Calculated properties

trigonal Cd₃SSe₂ (P3̄m1) | DFT-PBE (remark: doubtful) | density of states within about 0.2 eV of the Fermi level 0.128 states/eV per atom
B19 MoIr (Pmma) | DFT-r2SCAN | density of states within about 0.2 eV of the Fermi level 0.661 states/eV per atom | mean Fermi velocity 5.884 10⁵ m/s